Calculated properties

Within r²SCAN+rVV10, chalcopyrite BeSnP2 (temperature: 300) is found to have a maximum directional lattice thermal conductivity at room temperature from the Boltzmann transport equation with r2SCAN of 36.58 W/m·K, a mean κ_lat at room temperature with no phonon–isotope scattering (r2SCAN phonon BTE) of 41.58 W/m·K, a proportion of heat-carrying phonon scattering due to four-phonon interactions in an r2SCAN BTE calculation at room temperature of 6.6 %, a Λ at κ_cum/κL = 0.5 (r2SCAN phonon BTE, 300 K) of 413.8 nm, a κL along a at room temperature (BTE, r2SCAN) of 36.58 W/m·K and a κL along b at room temperature (r2SCAN, phonon BTE) of 36.58 W/m·K.

Within HSE06+D3, tin(II) fluoroborate (Sn(BF4)2) (space group No. 5) is found to have a calculated direct gap Eg^dir of 6.79 eV, a ρ of 3.30 g/cc and an E_hull (compound itself excluded from the hull) of 9 meV per atom.

Within DFT-r2SCAN, Li5TaO5 (space group No. 12) is found to have an ε∞ (r2SCAN) of 3.39.

ScNb3O6 (space group P6322) (gap: HSE06, wavelength: 1550, thickness: 500) was studied in r²SCAN with independent particles and HSE06's gap, at 1550 nm, where its index of refraction at λ = 1550 nm (if hν is below the direct bandgap) equals 2.96 and its refractive-index anisotropy Δn at 1550 nm (when below the direct energy gap) equals 0.884.

Within DFT-r2SCAN, BaLu2O4 (space group Pnma) is found to have a volume per atom of 15 A^3/atom.

Within an independent-particle absorption spectrum (r²SCAN+U, shifted to HSE06's gap), MgFeScO4 (space group No. 91) (gap: HSE06, wavelength: 193, thickness: 500) is found to have a calculated energy of the absorption threshold above the fundamental gap of 0.21 eV, a n(193 nm) of 2.09 and a refractive-index anisotropy at 193 nm of 0.120.

Ba2TaMoO6 (space group No. 123) was studied in DFT-r2SCAN, where its largest local moment equals 1.18 μ_B, its net magnetization equals 0.00 T, its magnitude of the spin polarisation P at the Fermi energy equals 0.00 % and its energy by which FM order is favored over the best competing order equals -386 meV per magnetic atom.

V2W2O11 (space group No. 166) was studied in r²SCAN+U, where its net magnetization equals 0.0 μB per atom.

NaSn3P3 (space group No. 26) was studied in DFT-r2SCAN, where its bulk elastic modulus equals 28 GPa.

bismuth arsenide (BiAs) (space group No. 225) was studied in r²SCAN+rVV10, from the Fermi surface, where its average plasma frequency ωp equals 1.04 eV.

Within DFT-r2SCAN, Sc2Zr6TiC9 (space group No. 162) is found to have a formation energy from the elements of -0.8 eV atom⁻¹.

Ca2MgB3C3Bi (space group No. 146) (temperature: 300) was studied in Boltzmann equation in PET-MAD, on a structure that the potential relaxed and DFT didn't, where its phonon ⟨Γ/ω⟩ at room temperature (MLIP, BTE) equals 17.39 %.

BiSb3O6 (space group P21) was studied in r²SCAN+rVV10, where its ρ equals 6.73 g/cc, its E_hull (compound itself excluded from the hull) equals 17 meV per atom and its cohesion energy equals 4.23 eV atom⁻¹.

Within DFT-r2SCAN, TlBa2Hg2V3O12 (space group I41/acd) is found to have a formation energy from the elements of -2.2 eV atom⁻¹.

Within DFT-r2SCAN, Gd3AsO3 (space group C2/m) is found to have a bulk elastic modulus of 105 GPa.

Within DFT-r2SCAN, the (21-30) surface of 2H delafossite AuAlO2 is found to have a specific surface energy of 1.3 J/m2.

Within Meep, on r²SCAN, Sr2Ir2O7 (space group No. 227) is found to have an extinction ratio of the wire-grid polariser at a wavelength of 248 nm of 12.2 dB and a wire grid polarizer transmission (248 nm) of 48 %.

Tc4Os4CN (space group No. 166) was studied in DFT-r2SCAN, where its bulk elastic modulus equals 390 GPa.

Within r²SCAN+rVV10, Cu2ZnNiTe4 (space group I-42m) is found to have a shear elastic modulus of 11 GPa and a modulus of elasticity of 31 GPa.

Within r²SCAN+U, Cs4KBaNi6O12 (space group No. 2) is found to have a net magnetization of 0.0 μB per atom.

Within r²SCAN with the gap of HSE06, with independent particles, SrLaNb2O3N3 (space group Pm) is found to have a largest principal refractive index at 633 nm of 2.98.

Within DFT-HSE06, Li2MgTiO4 (space group No. 31) is found to have a calculated electronic band gap of 6.7 eV.

Pd5Au2O8 (space group No. 2) (gap: own, wavelength: 193, period: 100, width: 30, height: 150) was studied in r²SCAN with the gap of VASP's r²SCAN, with independent particles, where its real part of the film's complex refractive index at 193 nm equals 1.92 and its imaginary part of the film's refractive index at 193 nm equals 1.63.

Within DFT-HSE06, thortveitite-type indium pyrosilicate is found to have a calculated electronic band gap of 4.7 eV.

Within r²SCAN+U, the (010) surface of KCuO2 (space group Pmmm) is found to have a valence band maximum below the vacuum level of 3.2 eV.

Hf7C5Cl4 (space group No. 164) (wavelength: 555, thickness: 200) was studied in PBEsol, for the best-conducting or the mean polarisation, where its ħω_p of the lowest plasmon (most conductive polarisation or polarisation average) equals 1.78 eV.

CuBe2CoO4 (space group No. 166) was studied in r²SCAN+U, where its net magnetization equals 0.0 μB per atom.

Within DFT-PBEsol, the (041) surface of BaAg4Cd (space group No. 65) is found to have a work function Φ of 3.3 eV.

dysprosium orthotantalate (DyTaO4) (space group No. 13) was studied in DFT-HSE06 (remark: 4f levels left out), where its calculated direct gap Eg^dir equals 6.12 eV.

TlRhSe2 (space group R-3m) was studied in DFT-r2SCAN, where its formation energy from the elements equals -0.5 eV atom⁻¹.

Within r²SCAN+rVV10, the (221) surface of Ti6PbTe (space group No. 200) is found to have a work function Φ of 3.8 eV.

Sc2Fe (space group I4/m) (no spin) was studied in DFT-r2SCAN, where its volume per atom equals 19 A^3/atom.